DFT results

formula & space group & case & theory & remark & transverse speed of sound in a polycrystal [km/s] & elastic Debye temperature [K] \\
\hline
Ir4N & #221 & - & r²SCAN & doubtful: two programs disagree under PBEsol & 1.724 & 245.5 \\
CsCuSe & #63 & - & r²SCAN & - & 1.194 & 119.8 \\
Cr2TaNbC4 & R3m & R3m order with 30% unlike pairs & PET-OMat-S (machine-learned potential) & - & 4.121 & 630.4 \\
CrVMoN3 & P3m1 & - & GGA-PBEsol & doubtful & 4.368 & 700.7 \\
MnGaAl & #131 & - & BEEF-vdW & - & 3.591 & 467.6 \\
Ti2TaMo5 & P4/mmm & - & MACE-MPA-0 (machine-learned potential) & - & 2.506 & 332.8 \\
Zn2SbMn3O8 & #166 & - & r²SCAN & not the ground state & 3.248 & 479.7 \\
Cr7Ir & P4/mmm & - & GGA-PBEsol & doubtful & 3.523 & 515.6 \\
ZrPtNi3Pd & #8 & 42% unlike-species pairs, Cm ordering & EAM (force field) & - & 1.706 & 239.7 \\
MnRu3Ga4 & P4/mmm & on the lattice of MnFe3Ga4 & GGA-PBEsol & - & 3.470 & 507.6 \\
Cu2HgSnSSe3 & Aem2 & - & PET-OMat-S (machine-learned potential) & - & 1.745 & 200.3 \\
RhGa2 & #225 & - & r²SCAN & doubtful & 1.687 & 223.1 \\
ordered Hg0.5Cd0.5S0.5Te0.25Se0.25 & #1 & - & PET-OMAD-S (machine-learned potential) & - & 1.459 & 161.2 \\
Hf6NO & #147 & - & MACE-MPA-0 (machine-learned potential) & - & 2.242 & 289.4 \\
Fe6PtPd & #8 & - & EAM (force field) & - & 1.995 & 290.1 \\
Sr2YO3 & #164 & 17% unlike-species pairs, P-3m1 ordering & GGA-PBEsol & - & 3.508 & 465.0 \\
Ti3Ru2Ir & I4/mmm & I4/mmm order with 67% unlike pairs & PET-MAD-S 1.6 (machine-learned potential) & - & 2.897 & 391.9 \\
BaCo3Ni2 & #191 & - & GGA-PBEsol & - & 2.012 & 276.9 \\
CuIrNiAl & #47 & - & r²SCAN & - & 2.768 & 399.5 \\
Pb3HgSSe3 & #8 & - & r²SCAN & - & 1.448 & 155.4 \\
BaPbHgO2I2 & #8 & - & GGA-PBEsol & - & 1.419 & 157.9 \\
HfSnPt2S8 & #15 & - & PET-OMAD-S+D3(BJ) (machine-learned potential) & - & 2.068 & 253.6 \\
CoAg7 & I4/mmm & - & GGA-PBEsol & - & 1.956 & 259.9 \\
ordered BeCdSe1.5Te0.5 & #5 & - & r²SCAN & - & 2.294 & 265.7 \\
Tl4HClBr2 & #10 & - & r²SCAN & - & 0.966 & 102.2 \\
Ba2Cu2Cd2O5 & C2/m & - & GGA-PBEsol & - & 2.037 & 277.0 \\
Y6Fe4AgAu & I4/mmm & - & r²SCAN & doubtful: it relaxed to a cell whose proportions differ from the given one's by over 8% & 2.170 & 257.8 \\
TaRh & P21/m & - & GGA-PBEsol & - & 2.367 & 317.4 \\
AgCuHgGeTe4 & P1 & - & PET-OMat-S (machine-learned potential) & - & 1.310 & 139.3 \\
Mg3Co4Ga & #123 & - & r²SCAN & doubtful: it relaxed to a cell whose proportions differ from the given one's by over 8% & 3.517 & 484.9 \\
Ag2CdSiS3Te & #7 & - & PET-OMat-S (machine-learned potential) & - & 1.703 & 193.3 \\
CdHgZn2Te4 & Aem2 & Cm order with 62% unlike pairs & Stillinger-Weber (force field) & - & 1.713 & 182.0 \\